* GaPdLa (space group P-62m, No. 189), (10-10) facet, 18.6 Å thick film: optB88-vdW work function 2.72 eV
* Hf2Zr2CN (space group Cmmm), (100) surface, 3.8 Å film: r²SCAN work function 3.68 eV
* Zn4Cu4Ca (space group I4/m, No. 87), (101) facet, 11.4 Å thick film: r²SCAN work function 4.19 eV
* Fe2PtPdNi2 (space group P4/mmm), (110) surface, 3.7 Å film: r²SCAN+rVV10 work function 4.91 eV
* InZr4Sc (space group Cmmm, No. 65), (010) facet, 7.1 Å thick film: r²SCAN+SOC work function 3.87 eV
* InPt5, film with its surfaces parallel to the (010) planes, approx. thickness: 8 Å, orientation: {110} (parent cubic basis), substitution: Pd for outermost Pt: HISS work function 4.77 eV
* ZnBeGe2As4 (space group I-42m, No. 121), (100) facet, 13.8 Å thick film: optPBE-vdW work function 4.66 eV
* Ni2Co3Ru2 (space group R3m, No. 160), (11-20) facet, 6.4 Å thick film: r²SCAN work function 4.43 eV
* CuSnSb2 (space group I-42d), (110) surface, 10.9 Å film: r²SCAN work function 4.73 eV
* Ti3Te, film with its surfaces parallel to the (111) planes, approx. thickness 7 Å, Sn instead of the outermost Ti: GGA-PBEsol work function 3.88 eV
* InRhZrMg (space group F-43m, No. 216), (110) facet, 11.6 Å thick film: r²SCAN work function 3.86 eV
* RuMoGe4 (space group P21/m, No. 11), (010) facet, 5.2 Å thick film: vdW-DF-C09 work function 4.49 eV
* AgBaSb, film with its surfaces parallel to the (100) planes, approximately 7 Å thick, indexed in the ordered unit cell, with Li on the outermost Ag sites: GGA-PBEsol work function 3.16 eV
* Ir2La3Ca2 (space group C2/m, No. 12), (110) facet, 3.7 Å thick film: vdW-DF2 work function 1.85 eV
* RuMnCrSb (space group F-43m, No. 216), (110) facet, 4.3 Å thick film: r²SCAN work function 4.24 eV
* Hf2AgCu (space group P4mm), (110) surface, 7.0 Å film: r²SCAN+SOC work function 4.24 eV
* Ti2MoGe6 (space group C222), (001) surface, 6.7 Å film: rMS-RPBEl work function 3.94 eV
* In4Ti5, film with its surfaces parallel to the (110) planes, approx. thickness 7 Å, Pb instead of the outermost In: GGA-PBEsol work function 4.20 eV
* AlZn2AgSc4 (space group R-3m, No. 166), (10-10) facet, 4.1 Å thick film: HSE work function 3.52 eV
* Cu2Y3 (space group Cmmm, No. 65), (110) facet, 4.2 Å thick film: r²SCAN work function 3.03 eV
* RuCo2Al3 (space group P4/mmm), (110) surface, 6.1 Å film: r²SCAN (remark: doubtful: the cells may be in different spin or electronic states, so their differences needn't come from the stated change) work function 4.82 eV
* Ni2CoFe (space group P-3m1, No. 164), (11-20) facet, 4.9 Å thick film: HSE (remark: doubtful: the run may have ended in a false, metastable or unconverged electronic or spin state) work function 4.19 eV
* Ni4Pt5 (space group I4/mmm, No. 139), (110) facet, 22.7 Å thick film: r²SCAN work function 5.34 eV
* Ni2SrSi (space group Pmmn, No. 59), (100) facet, 6.0 Å thick film: LDA work function 3.58 eV